Q: What does r²SCAN give for a single Au impurity atom in fluorosilicate glass (FSG) (SiOF) with 7% F (charge +2, mean over cells' lowest sites) (remark: this method missed its lab check; the glass is a bond-switching model)?
A: The distance from Au to its nearest neighbor is 2.14 Å.